Formula; Symmetry; Case; Functional; Remark; Result
CuAgRb2Br4Cl2; I4/mmm, tetragonal; oxygen substitutional on chlorine (O_{Cl}), 1-in-8 replacement; HSE06; doubtful; total magnetization of the cell 1.002 μ_B
MoVF6; R-3, rhombohedral; neutral vacant vanadium site (Va_{V}), periodic cell with 32 atoms; r2SCAN+rVV10; -; "total magnetization of the cell 15 μ_B; maximum local spin moment 1.896 μ_B"
CuAg2AsO4; P1, triclinic; chlorine substitutional on oxygen (Cl_{O}) (site 3 of 4), 1-in-16 replacement; AM05; -; "total magnetization of the cell 1 μ_B; maximum local spin moment 0.437 μ_B"
PbClBr; Pnma; In substituting for Pb, 1 in 8; LDA; -; "total magnetization of the cell 1 μ_B; maximum local spin moment 0.343 μ_B"
hexagonal CdTe; -; iridium substitutional on cadmium (Ir_{Cd}), 1-in-18 replacement; HLE16; -; "total magnetization of the cell 3.007 μ_B; maximum local spin moment 1.626 μ_B"
ZnAl2O4 spinel; Fd-3m; Ru substituting for Zn, 1 in 4; r2SCAN+rVV10; -; "total magnetization of the cell 4 μ_B; maximum local spin moment 2.657 μ_B"
Al5AsSb4; I-4, tetragonal; neutral vacant aluminum site (Va_{Al}) (next to 4 Sb), periodic cell with 40 atoms; MGGAC; doubtful: the moment doesn't fit the electron count, so bands are partly filled on this k-mesh; "total magnetization of the cell 0.745 μ_B; maximum local spin moment 0.076 μ_B"
SnClI; Pnma, orthorhombic; neutral tin antisite on the chlorine site (Sn_{Cl}), periodic cell with 24 atoms; LDA; doubtful; "total magnetization of the cell 0.291 μ_B; maximum local spin moment 0.039 μ_B"
CrNaSe2; P-3m1, trigonal; neutral vacant selenium site (Va_{Se}), periodic cell with 36 atoms; r2SCAN+rVV10; -; "total magnetization of the cell 29 μ_B; maximum local spin moment 3.441 μ_B"
3R-CuScO2; -; bismuth substitutional on copper (Bi_{Cu}), 1-in-7 replacement; mBJ; -; total magnetization of the cell 2 μ_B
SnSr2O4; P4_2/ncm, tetragonal; gold substitutional on tin (Au_{Sn}), 1-in-4 replacement; PBEsol; doubtful: the moment doesn't fit the electron count, so bands are partly filled on this k-mesh; "total magnetization of the cell 0.778 μ_B; maximum local spin moment 0.279 μ_B"
CrLiS2; C2/m, monoclinic; neutral vacant lithium site (Va_{Li}), periodic cell with 32 atoms; PBEsol; doubtful; "total magnetization of the cell 0.000 μ_B; maximum local spin moment 2.494 μ_B"
delafossite LaCuO2; R-3m; Mo substituting for La, 1 in 13; PBEsol; -; total magnetization of the cell 3 μ_B
V2NiF12; P-1, triclinic; neutral vacant vanadium site (Va_{V}), periodic cell with 45 atoms; r2SCAN; doubtful: the run may have ended in a false, metastable or unconverged electronic or spin state; total magnetization of the cell 11 μ_B
CsC2O2; C2/m; N substituting for C, 1 in 16; PBEsol; -; "total magnetization of the cell 1 μ_B; maximum local spin moment 0.180 μ_B"
Y3TaO7; Cmcm; Hf substituting for Y (8-fold site), 1 in 12; r2SCAN+D3(BJ)-ATM; -; "total magnetization of the cell 1 μ_B; maximum local spin moment 0.364 μ_B"
α-SrSiO3; -; indium substitutional on strontium (In_{Sr}) (site 2 of 2), 1-in-6 replacement; vdW-DF-C09; -; "total magnetization of the cell 1 μ_B; maximum local spin moment 0.538 μ_B"
HgPbK2Cl6; R3, rhombohedral; strontium substitutional on potassium (Sr_{K}) (site 2 of 2), 1-in-6 replacement; LDA; doubtful: the moment doesn't fit the electron count, so bands are partly filled on this k-mesh; "total magnetization of the cell 0.770 μ_B; maximum local spin moment 0.356 μ_B"
MnKRb2F6; I4/m, tetragonal; neutral vacant rubidium site (Va_{Rb}), periodic cell with 30 atoms; r2SCAN; -; "total magnetization of the cell 11 μ_B; maximum local spin moment 3.435 μ_B"
In2Al2PAs3; P-4m2; Si substituting for P, 1 in 4; r2SCAN+D3(BJ)-ATM; doubtful; "total magnetization of the cell 0.268 μ_B; maximum local spin moment 0.066 μ_B"
TlGeF2Br; P-1, triclinic; neutral vacant bromine site (Va_{Br}), periodic cell with 30 atoms; LDA; -; "total magnetization of the cell 1 μ_B; maximum local spin moment 0.654 μ_B"
YScAl2N4; R3m; Pb substituting for Y, 1 in 4; r2SCAN; -; "total magnetization of the cell 0.969 μ_B; maximum local spin moment 0.148 μ_B"
Sc2S2BrI; Pmm2, orthorhombic; selenium substitutional on bromine (Se_{Br}), 1-in-4 replacement; MS1; -; "total magnetization of the cell 1 μ_B; maximum local spin moment 0.492 μ_B"
Cu3Nb2O8; P-1; Lu substituting for Nb, 1 in 4; r2SCAN; "not the ground state; doubtful: two programs disagree under PBEsol"; total magnetization of the cell 4 μ_B